Sn$_{2}$InCuSiN$_{4}$ (Cc, #9)
functional: r²SCAN+rVV10
net magnetic moment μ: 0.0 μ_B/atom

Cr$_{2}$Si$_{5}$O$_{12}$ (P-1, #2)
functional: r²SCAN+U
modulus of rigidity: 38 GPa
modulus of elasticity in tension: 90 GPa